* Ce2N2Cl5 (space group Cmmm), at 3 GPa: r2SCAN longest Ce–X distance (X = first-shell neighbor) 1.993 Å, volumetric strain -8.592 %
* CeAs5 (space group P21/m), at 3 GPa: PBEsol longest Ce–X distance (X = first-shell neighbor) 3.199 Å, volumetric strain -4.403 %